{"compound": "t-ZrO2 (001) slab in vacuum (P42/nmc, 4 cation layers)", "system": "indices based on a 3.6 × 3.6 × 5.2 Å unit cell, bare surfaces", "method": "r2SCAN+rVV10", "remark": "not checked against measurements", "spacing between cation layers 1 and 2 (counted from the surface, mean of both faces) [Å]": 2.651, "spacing between cation layers 2 and 3 (counted from the surface, mean of both faces) [Å]": 2.640}
{"compound": "polar o-phase (Pca21) HfO2 (010) film with 6 layers of metal ions and vacuum on both sides", "system": "polar axis along c, 2 H2O adsorbed on each surface per 26 Å² cell", "method": "r2SCAN+rVV10", "remark": "not checked against measurements", "spacing between cation layers 1 and 2 (counted from the surface, mean of both faces) [Å]": 2.299, "spacing between cation layers 2 and 3 (counted from the surface, mean of both faces) [Å]": 2.686, "spacing between cation layers 3 and 4 (counted from the surface, mean of both faces) [Å]": 2.322}